Relaxed structures from a DFT study of the gas-phase oxidative addition Ir(acac)(cod) + CH3CH2I → Ir(C2H5)(acac)(cod)I; acac: acetylacetonate, cod: 1,5-cyclooctadiene

They can include metastable forms and fragments. Learned potentials proposed many of the starting structures.

A free molecule (15 C, 24 H, 1 I, 1 Ir and 2 O atoms, singlet), relaxed in ωB97X-D3(BJ):
43
pbc="F F F"
Ir -0.446 -0.066 0.317
C -2.13 1.243 0.416
H -2.811 0.827 1.171
H -1.85 2.244 0.765
C -2.897 1.401 -0.893
H -2.304 1.897 -1.674
H -3.793 2.019 -0.704
H -3.231 0.432 -1.289
C 1.652 -3.72 -1.088
H 1.849 -4.149 -2.079
H 2.598 -3.563 -0.549
H 1.05 -4.433 -0.502
C 0.885 -2.422 -1.159
O 0.872 -1.754 -0.085
C 0.25 -2.066 -2.365
H 0.355 -2.748 -3.208
C -0.48 -0.893 -2.575
C -1.056 -0.608 -3.94
H -2.154 -0.614 -3.859
H -0.756 0.402 -4.26
H -0.743 -1.344 -4.692
O -0.73 0.016 -1.717
C 0.468 -0.508 2.208
H 0.264 -1.573 2.347
C -0.589 0.379 2.44
H -1.531 -0.05 2.792
C -0.371 1.848 2.745
H 0.081 1.937 3.748
H -1.352 2.336 2.812
C 0.505 2.566 1.697
H 1.544 2.642 2.053
H 0.155 3.602 1.578
C 0.518 1.896 0.325
H 0.059 2.455 -0.494
C 1.456 0.921 -0.03
H 1.656 0.787 -1.098
C 2.504 0.356 0.906
H 3.305 1.104 1.048
H 2.961 -0.508 0.408
C 1.932 -0.087 2.265
H 2.041 0.715 3.012
H 2.522 -0.935 2.643
I -2.255 -1.984 0.563
